Simulation summary

We ran ωB97X on Ba$_{2}$KSbO (P4/mmm, No. 123) and found that its calculated smallest direct gap is 4.727 eV.
We ran PBEsol on HfV$_{4}$Zr (F$\bar{4}$3m, No. 216) and found that its lowest ω$_{opt}$(Γ) (< 0 if imaginary) is 93.31 cm⁻¹.